TASK predicts that HfNb$_2$Cr$_2$N$_5$ (Imm2, No. 44) has a magnetic moment of 0.5 μB per atom. GGA-PBEsol predicts that Y2NiZn3 (Pmm2) has a DOS near E$_F$ (about ±0.2 eV) of 0.806 states/eV per atom.